Calculated properties

Mg4ZnCdO6 [Pm] | hybrid DFT (HSE06) | mixing energy relative to Mg2ZnO3 and Mg2CdO3 in the P2/m structure: 2.347 meV/atom